{"compound": "GaTe", "system": "two-dimensional structure", "method": "DFT-PBEsol", "EA [eV]": 3.82}